Calculated properties

According to transition-state theory on rev-vdW-DF2//r2SCAN+rVV10 (no better than guessing on published processes), the initial uptake of tricarbonyl(trimethylenemethane)ruthenium after the inhibitor aniline (100 Pa; a full layer wherever it stays) on pristine Ru(0001) against a methylated amorphous SiO2 model of SiOCH bearing 2.8 Si-CH3 and 1.4 OH groups per nm² (precursor at 10 Pa) (remark: this method missed its lab check on sticking probabilities; first steps on ideal surfaces, not a film's selectivity; one patch of a glass that a learned potential made; the slab may have a lower form; this approach missed its lab check on selectivity; uptake on Ru(0001) may be too high; uptake on SiOCH is rough) has a log10(R_Ru(0001)/R_SiOCH) for uptake at 150 °C of 11.3.